Formula, Symmetry, Case, Theory, Result
LaSr4, R-3m, -, AM05, ΔEf 0.05 eV atom⁻¹
TaMo3, Immm, +1.5% shear strain between [010] and [001], r2SCAN+D3(BJ)-ATM, electronic DOS in a window of about ±0.2 eV centered on the Fermi energy 0.438 states/eV per atom; average band velocity magnitude at EF 7.637 10⁵ m/s; strain energy per atom 1.721 meV per atom; shear stress 2.320 GPa